Simulation summary

We ran r²SCAN+D4 on CdSb4Te4 in P-3m1 and found that its enthalpy of formation is -0.16 eV atom⁻¹.